Task: estimate the DFT (r2SCAN) result for Ga2Sb [P63/mmc] (+1.2% uniaxial strain along [0001]).
Answer: average volume per atom 22.1 Å3/atom

Task: estimate the BEEF-vdW result for PtCaGeH [P4/nmm].
Answer: average volume per atom 17.2 Å3/atom

Task: estimate the optB88-vdW result for PbGa4 [I4/m].
Answer: average volume per atom 22.9 Å3/atom

Q: What does SevenNet-0 (machine-learned potential) give for CaLa2Cd3 [P4/mmm]?
A: The average volume per atom is 30.1 Å3/atom.

Q: What does DFT (PBEsol) give for GaIn2AsPSb [P1]?
A: The average volume per atom is 27.2 Å3/atom.

Task: estimate the PET-OMat-S+D3(BJ) (machine-learned potential) result for AlGa5N2P4 [P3m1] (+0.8% biaxial strain in the (11-20) plane).
Answer: average volume per atom 17.4 Å3/atom

Task: estimate the DFT (PBEsol) result for CdTi4 [Fmmm] (remark: doubtful: it relaxed to a cell whose proportions differ from the given one's by over 8%).
Answer: average volume per atom 17.2 Å3/atom

Q: What does rev-vdW-DF2 give for YInO2 [P63/mmc]?
A: The average volume per atom is 16.9 Å3/atom.

Q: What does HISS give for ScHfO2 [P63/mmc]?
A: The average volume per atom is 11.3 Å3/atom.

Task: estimate the DFT (PBEsol) result for AlGaB2As4 [Pm].
Answer: average volume per atom 18.0 Å3/atom

Q: What does MS0 give for SnGeSSe [R3m]?
A: The average volume per atom is 23.9 Å3/atom.

Q: What does DFT-LDA give for SnS2 [Pna21]?
A: The average volume per atom is 25.2 Å3/atom.

Q: What does HSE06+D3(BJ) give for GaIn3Se3S [Cm] (+0.5% uniaxial strain along [001])?
A: The average volume per atom is 26.3 Å3/atom.

Task: estimate the r2SCAN+SOC result for SnRbH2 [C2].
Answer: average volume per atom 29.3 Å3/atom

Task: estimate the DFT (PBEsol) result for MoZr2HfN4 [Pmmm].
Answer: average volume per atom 11.2 Å3/atom

Task: estimate the MACE-MPA-0 (machine-learned potential) result for GaCr2C [C2/m].
Answer: average volume per atom 11.1 Å3/atom